trigonal EuLaZn3In (P3m1) / PBEsol / polycrystalline transverse sound velocity 1.811 km/s / Debye temperature derived from elastic moduli 210.7 K
trigonal InGaAlP3 (P3m1) / PBEsol / polycrystalline transverse sound velocity 3.303 km/s / Debye temperature derived from elastic moduli 391.1 K
Y4Ir2AgAuC2 (I4/mmm) / PBEsol / polycrystalline transverse sound velocity 2.579 km/s / Debye temperature derived from elastic moduli 322.2 K
orthorhombic CdAlInO4 (Imma) / MACE-MPA-0 (machine-learned potential) / polycrystalline transverse sound velocity 3.055 km/s / Debye temperature derived from elastic moduli 438.8 K
monoclinic V10CuAg (C2/m) / PBEsol / polycrystalline transverse sound velocity 3.056 km/s / Debye temperature derived from elastic moduli 433.0 K
monoclinic VMoGe4 (C2/m) / PBEsol / polycrystalline transverse sound velocity 3.932 km/s / Debye temperature derived from elastic moduli 528.6 K
monoclinic ZnBi2F8 (C2/m) / PBEsol / polycrystalline transverse sound velocity 1.962 km/s / Debye temperature derived from elastic moduli 269.5 K
orthorhombic Pd3PtS4 (Fmmm) / PET-OMAD-S (machine-learned potential) / polycrystalline transverse sound velocity 1.689 km/s / Debye temperature derived from elastic moduli 216.3 K